clean Mo(110), gain peak (mostly the twist of CH2 bonded to two Mo and N) in the infrared difference spectrum (after less before, reacting groups only, field normal to the surface, 20 cm-1 line width) of the step NMe2* → MeN=CH2* + H* (earlier: NMe2 is adsorbed alone), cell area 1.1 nm² | r2SCAN+rVV10 (remark: such values missed their lab check in r2SCAN+rVV10; the product may have lower forms) | harmonic wavenumber: 1045 1/cm